Calculated properties

r2SCAN predicts that RaBPO5 [P3221] has an energy offset between the first and second valence bands of 0.29 eV.

r2SCAN+rVV10 gives K₄H₃Br [P-3m1, No. 164] an energy offset between the first and second valence bands of 0.15 eV.

r2SCAN+rVV10 predicts that Cs₂RbInBi₂ [Ibam, No. 72] has an energy offset between the first and second valence bands of 0.01 eV.

r2SCAN+rVV10 predicts that GaSeS [P1, No. 1] has an energy offset between the first and second valence bands of 0.65 eV.

r2SCAN gives V₃AsO₉ [Cc, No. 9] an energy offset between the first and second valence bands of 0.08 eV.

r2SCAN+rVV10 predicts that C₁₅H₁₅N₅O₃Zn [P-1, No. 2] has an energy offset between the first and second valence bands of 0.00 eV.

r2SCAN+rVV10 predicts that Ag2HgGeSe2S2 [Fmm2] has an energy offset between the first and second valence bands of 0.00 eV.

r2SCAN predicts that YScO₂S [P4mm, No. 99] has an energy offset between the first and second valence bands of 0.00 eV.